compound, system, functional, remark, log10 of the forward rate constant in s⁻¹ (200 °C), log10 of the forward rate constant in s⁻¹ (300 °C), log10 of the forward rate constant in s⁻¹ (400 °C)
elementary step SiH₄* → SiH₃* + H* on O-covered Mo(110) with 8.0 preadsorbed O atoms per nm², surface cell area 1.12 nm², harmonic transition-state theory on optB88-vdW//rev-vdW-DF2, "the same calculation in rev-vdW-DF2 missed its lab check on clean surfaces' barriers; the layer rearranges into a higher form than its reference, and a lower one may exist; an adsorbed state may be short-lived; it may split as it lands", 10.4, 10.9, 11.3